Computed values

C₇H₁₆N₂O (P2₁2₁2) was studied in r2SCAN+rVV10 shifted to the HSE06 gap, where its a-axis refractive index at 589 nm equals 1.57, its refractive index for 589 nm light polarised parallel to the b-axis equals 1.57 and its refractive index at 589 nm for light polarized along c equals 1.61.